Calculated properties

[r²SCAN+rVV10] Co3Cu(11-20) [R-3m], 7.4 Å film: work function = 4.55 eV
[DFT (r2SCAN)] CoPtNi2(1 1 0) [P4mm], 5.5 Å film: work function = 5.01 eV
[WC] TiNiZnIn(1 1 0) [F-43m], 4.4 Å film: work function = 4.12 eV
[DFT (r2SCAN)] Co5Pt6Cu, (010) film, about 11 Å thick ({110} on the underlying tetragonal axes), with Fe for the outermost Co: work function = 5.06 eV
[hybrid DFT (HSE06)] CaRhSiN(1 0 0) [P4/nmm], 5.8 Å film (remark: doubtful): work function = 3.65 eV
[DFT (r2SCAN)] Co2Pd3Ni [P3m1], (11-20) surface, 3.9 Å film: work function = 4.52 eV
[DFT (r2SCAN)] MgY2Se3(1 0 0) [I4/mmm], 7.9 Å film: work function = 3.13 eV
[BLYP] Sc2Ti2CBi2, (001) film, about 15 Å thick (on the ordered crystal's own axes), with Lu for the outermost Sc: work function = 2.26 eV
[mBEEF] BaMoF6, thin (11-20)-oriented layer, about 11 Å thick (on the ordered crystal's own axes), with Br for the outermost F: work function = 6.51 eV
[PBEsol+D3(BJ)] In3BiSe(1 0 0) [P21/m], 13.0 Å film: work function = 4.46 eV
[optB88-vdW] MoPt2Si2Ge, (010) film, about 9 Å thick (on the ordered crystal's own axes), with V for the outermost Si: work function = 3.91 eV
[WC] Sc2VC2(0 1 0) [C2/c], 9.7 Å film: work function = 1.88 eV